First-principles data

formula  method  remark  Schottky barrier to the conduction band [eV]  Schottky barrier to the valence band [eV]
Pt(100)/CaZrO$_3$(100), lattice match 4  r2SCAN+rVV10 with HSE06 band edges  this method failed a lab check: a barrier's change between two metals on one substrate  2.51  3.12
Cr(100) contact to single-layer MoTe$_2$  r2SCAN+rVV10 with HSE06 band edges  the sheet didn't stay whole; this method failed a lab check: a barrier's change between two contacts, against spectra  0.680  0.696
Ti$_5$Si$_3$(10-10)/TiPtSn(110)  r2SCAN+rVV10 with HSE06 band edges  this method failed a lab check: a barrier's change between two metals on one substrate  0.833  0.372
NbSe$_3$(001)/Sc$_2$Te$_3$(001)  r2SCAN+rVV10 with HSE06 band edges  this method failed a lab check: a barrier's change between two metals on one substrate  0.312  0.0162
monolayer WSSe (S side down) on Nb2CS2  r2SCAN+rVV10 with HSE06 band edges  this method failed a lab check: a barrier's change between two contacts, against spectra  1.49  0.441
VTe$_2$ contact to single-layer SnS  r2SCAN+rVV10 with HSE06 band edges  this method failed a lab check: a barrier's change between two contacts, against spectra  1.62  0.517
Al(100)/Y$_2$GeO$_5$(110)  r2SCAN+rVV10 with HSE06 band edges  this method failed a lab check: a barrier's change between two metals on one substrate  1.48  4.38
LaMg(110)/rhombohedral InSe(0001), lattice match 2  r2SCAN+rVV10 with HSE06 band edges  this method failed a lab check: a barrier's change between two metals on one substrate  0.667  0.457
P63/mcm Zr5Al3C(10-10) on Cmcm InVO4(001)  r2SCAN+rVV10 with HSE06 band edges  this method failed a lab check: a barrier's change between two metals on one substrate  0.619  4.03
I4/mmm MoSi2(001) on P-3m1 BaMg2As2(0001), fit 2  r2SCAN+rVV10 with HSE06 band edges  this method failed a lab check: a barrier's change between two metals on one substrate  0.594  0.980
I41/amd Mo2N(001) on F-43m TmNiSb(100), fit 3  r2SCAN+rVV10 with HSE06 band edges  this method failed a lab check: a barrier's change between two metals on one substrate; 4f levels left out  0.155  0.228
NiSb(10-11)/InN(11-20)  r2SCAN+rVV10 with HSE06 band edges  this method failed a lab check: a barrier's change between two metals on one substrate  -0.619  1.30